Crystal & Space group & System & Method & Remark & Result \\
\hline
SiF3N(CH3)2(ads) → SiF2N(CH3)2(ads) + F(ads) on Ti5Si3(0001) with mixed Si/Ti termination & - & - & RPBE//rev-vdW-DF2 & not checked against measurements; the program warned about an electronic state & reaction energy (each species adsorbed separately) -1.37 eV \\
Ir(111) (clean) & - & band of the Ir-H stretch of IrH bonded to 9 Ir and Si (one mode per cell) at the reacting site after the step SiH3* → SiH2* + H* (earlier: SiH4 dissociates at its bond to H), 1.0 nm² cell & rev-vdW-DF2 & one H had left the Si atom beforehand, which the equation doesn't show; the product may have lower forms & mean length of the stretching bonds 1.617 Å \\
interstitial O near the Al2SiO5/GaN(0001) interface & - & 1.3 Å into the GaN from interface 2, the N face, (000-1), of GaN against Al2SiO5, bonded to 4 Ga at charge +2, bonded to 3 Ga at charge -2 & r2SCAN & one site in one model; includes a wider rearrangement of the stack; the defect moves or rebonds away from this site; its depth differs with its charge; the same calculation in HSE06 missed its lab check & transition level above valence band of GaN (+2/0) 0.90 eV \\
a 3-atom Ag cluster on bare RuAl(110) & - & lowest form found, unreacted with the surface & PBEsol & the same calculation in r2SCAN+rVV10 missed its lab check & binding energy per atom against isolated adatoms (positive if bound) 0.17 eV; energy to detach one atom as an isolated adatom 0.27 eV; energy per atom relative to the bulk metal 0.12 eV; binding energy per atom against free atoms (positive if bound) 2.97 eV \\
non-crystalline In–Ga–Zn oxide with [In]:[Ga]:[Zn] = 1:1:2 & - & In atom (bonded to 6 O; 3.82 Å from the defect) at an O vacancy (charge +2; the missing O was bonded to 1 In and 2 Ga; nearest metals Ga at 1.8 Å, In at 2.4 Å, Ga at 2.7 Å, Ga at 3.2 Å and In at 3.6 Å) & r2SCAN & such values missed their lab check, which had only other elements; a learned potential made the glass & quadrupole coupling C_Q of ¹¹⁵In 116 MHz; field-gradient asymmetry η 0.79 \\
structurally rearranged OH-functionalized amorphous Al2O3 that has adsorbed 1.8 HCl molecules per square nanometer & - & reaction HCl(g) → HCl(surface, split or whole), 1.11 nm² cell & RPBE//r2SCAN+rVV10 & not checked against measurements; a rebuilt layer, which a real surface needn't reach; one patch of a glass that a learned potential made & mean reaction energy (from 0.9 per nm² up to this coverage) -0.47 eV \\
alpha-Bi2Te3 & - & Si atom occupying a Te lattice site (Si_Te), on the 6c site with 3 Bi + 2 Te neighbours at a mean 3.36 Å & HSE06 & a further charge may be stable; this method missed its lab check & highest stable charge 4 e; lowest stable charge -2 e \\
zinc blende BeO with Mg on 25% of the cation sites & - & stress-free, one quasi-random Be36Mg12O48 cell & PBEsol & not checked against measurements & energy relative to the wurtzite phase 48.6 meV per formula unit \\
a-InZnO (In:Zn = 1:2) & - & O atom (neighbours Zn at 1.89 Å (which has 3 O), Zn at 2.07 Å (4 O), In at 2.29 Å (6 O), In at 2.32 Å (5 O); 2.3 Å from the defect) at an O vacancy (charge 0; the missing O was bonded to 5 Zn; nearest metals Zn at 1.7 Å, Zn at 1.8 Å, Zn at 2.0 Å, Zn at 2.1 Å and Zn at 2.5 Å) & r2SCAN with a full core hole & such values missed their lab check; a learned potential made the glass; it may ionize in a larger cell & shift of the onset of the O K-edge absorption (relative to the same atom without the defect) -0.13 eV; shift of the centroid of the O K-edge absorption (relative to the same atom without the defect) 0.02 eV \\
rearranged form of amorphous Si3N4 with NH2 and NH & - & one impact of a neutral 25 eV Cl atom, incident along the normal, on a line that passes 1.12 Å from N 4.2 Å below the top and 0.41 Å from Si 5.2 Å below the top, slab at 0 K, depths below the host's highest atom, negative above it & r2SCAN molecular dynamics & one trajectory, not a mean; a learned potential made the glass & depth of the projectile (at 524.3 fs) 3.19 Å \\
Nb→Rh substitution (Nb in place of Rh) at the Σ3 (111)[1-10] symmetric tilt GB in CsCl-structure RhAl & - & one solute atom per 0.61 nm² & RPBE & not checked against measurements; the fracture surfaces are metastable & Rice-Wang change in the work of separation per solute atom (negative if embrittling) (solute at its most stable site on either fracture surface) -0.12 eV \\
OH-terminated α-cristobalite SiO2(101) with 4.9 single Si-OH groups per nm² & - & band of the symmetric C-H stretch of CH3 bonded to Ga (2 modes per cell) at the reacting site after the step Hf-O-H* + GaMe3 → Hf-O-GaMe2* + CH4 (earlier: HfCl4 binds at O-H and loses Cl as HCl, then H2O replaces the grafted group's Cl with OH, releasing HCl (three times)), 1.6 nm² cell & rev-vdW-DF2 & not checked against measurements; the product may have lower forms & infrared intensity (per cell, field normal to the surface) 7.3 km/mol \\
a-GaZnO (Ga:Zn = 1:5) & - & O atom (neighbours Zn at 1.92 Å (which has 4 O), Zn at 1.94 Å (4 O), Zn at 1.99 Å (4 O), Zn at 2.03 Å (4 O)), defect-free, quenched sample 6 & r2SCAN & not checked against measurements; a learned potential made the glass & initial-state O 1s binding-energy shift (relative to its element's mean in the defect-free film) 0.36 eV \\
diamond-cubic Ge & - & substitutional Y (Y_Ge), at the measured lattice, charge 0, spin 1/2, about C3v symmetry, nucleus: Ge with 4 Ge at 2.45 to 2.48 Å, 4.35 Å from the atom with the most spin, mean of 3 alike & r2SCAN on HSE06 geometries & this charge is never the stable one; probably depends on the cell's size; sensitive to the k-mesh & net spin on the atom (in its Voronoi cell) 0.026 electrons \\
reaction hfac* + O* → CF3C(O)CC(CF3)O* + OH* on Rh(100) & - & hfac: hexafluoroacetylacetonate & harmonic transition-state theory on r2SCAN+rVV10//rev-vdW-DF2 & the same calculation in rev-vdW-DF2 missed its lab check on barriers; the barrier may be too low, as DFT didn't follow the whole path & log10 of the forward rate constant in s⁻¹ (200 °C, per site at unit coverages) 0.2; log10 of the forward rate constant in s⁻¹ (300 °C, per site at unit coverages) 2.3; log10 of the forward rate constant in s⁻¹ (400 °C, per site at unit coverages) 3.9; log10 of the backward rate constant in s⁻¹ (300 °C, per site at unit coverages) -0.8 \\
H12Si108 model of a-Si:H with 10% H & - & one Kr atom, at one cell's lowest site, centred 2.32 Å from the nearest atom of the undisturbed glass, closest contact Kr to H 2.53 Å & r2SCAN on r2SCAN+rVV10 geometries & not checked against measurements; a learned potential made the glass & solution energy (from the free gas, negative if bound) 0.47 eV \\
a-GaZnO (Ga:Zn = 2:1) & - & O atom (bonded to 1 Ga and 2 Zn; 3.77 Å from the defect) at interstitial H (charge -1; as a hydroxyl; nearest metals Ga at 2.2 Å, Ga at 2.2 Å, Zn at 2.4 Å, Ga at 2.9 Å and Ga at 3.1 Å) & LAK on r2SCAN geometries & such values missed their lab check; a learned potential made the glass; metals trap two of the electrons & quadrupole coupling C_Q of ¹⁷O 4.32 MHz \\
Co & Fm-3m & {100}-microfaceted close-packed step (A step) on the (111) surface, unreconstructed, one layer high, from the vicinal (223) surface with terraces 9.9 Å wide & RPBE on rescaled PBEsol geometries & the same calculation in r2SCAN+rVV10 missed its lab check & step formation energy per period 420 meV; step formation energy per length 167.3 meV/Å \\
Pt & Fm-3m & foreign Fe atom on the (111) crystal face, unreconstructed, with the B step (close-packed, with a triangular microfacet), on the vicinal (332) surface with terraces 12.8 Å wide, one Fe per 8.3 Å of step, with Fe in place of a top-layer Pt atom at the step's foot & RPBE on rescaled PBEsol geometries & - & magnetic moment of Fe 3.4 μB \\
a-InZnO (In:Zn = 1:1) & - & Zn atom (bonded to 4 O at 1.97 to 2.15 Å), defect-free, quenched sample 6 & r2SCAN & such values missed their lab check; a learned potential made the glass & quadrupole coupling C_Q of ⁶⁷Zn 21.6 MHz; field-gradient asymmetry η 0.82 \\
amorphous InGaZnO4 with a low mass density of 4.75 g cm⁻³ & - & O atom (neighbours Zn at 1.89 Å (which has 4 O), In at 2.07 Å (5 O), In at 2.23 Å (5 O)), defect-free, quenched sample 6, 1 eV broadening, energy scale calibrated to ZnO's measured peak & LAK with a full core hole on r2SCAN geometries & such values missed their lab check; a learned potential made the glass & onset of the O K-edge absorption (where the cross-section reaches 0.25 Mb) 530.82 eV; centroid of the O K-edge absorption (over 528 to 548 eV) 538.06 eV; peak energy of the O K-edge absorption (1st of 4 peaks) 532.3 eV; peak energy of the O K-edge absorption (2nd of 4 peaks) 533.9 eV; peak energy of the O K-edge absorption (3rd of 4 peaks) 537.8 eV; peak energy of the O K-edge absorption (4th of 4 peaks) 545.2 eV \\
Si(100)-(2×1):Cl (one Cl per dimer atom) after exchange of 6.8 Cl per nm² for F & - & one impact of a neutral 25 eV Ar atom, incident along the normal, aimed at a point 0.1 Å from the highest Si atom, on a line that passes 0.59 Å from F 1.5 Å above the top and 0.10 Å from Si at the top, slab at 0 K & RPBE on r2SCAN geometries & not checked against measurements; one trajectory, not a mean & lasting energy change (of the relaxed slab and whatever left it, at rest, over the untouched slab and the free projectile) 3.24 eV \\
Ni2Si & Pnma & free-standing [001] NW (diameter 0.76 nm), 30 atoms per repeat, as Ni20Si10 & RPBE on rescaled r2SCAN geometries & this method missed its lab check on elements' work functions & work function 4.54 eV \\
non-crystalline In–Ga–Zn oxide with [In]:[Ga]:[Zn] = 2:1:1 & - & O atom (bonded to 2 In and 2 Ga; 3.17 Å from the defect) at an O vacancy (charge +2; the missing O was bonded to 2 In, 1 Ga and 1 Zn; nearest metals In at 2.1 Å, Ga at 2.4 Å, In at 2.7 Å, Zn at 2.7 Å and In at 3.5 Å) & r2SCAN & such values missed their lab check; a learned potential made the glass & quadrupole coupling C_Q of ¹⁷O 2.74 MHz; field-gradient asymmetry η 0.80 \\